Simulation summary

Within PET-OMAD-S (machine-learned potential), Hg substituting for Au in Sr2Pt3AuSi4 (P-4m2) (1 in 4) is found to have a substitution energy of 0.77 eV.